## cubic VFeSb in F-43m, No. 216, under 2.5 GPa
LDA results
calculated E_g (direct): 1.017 eV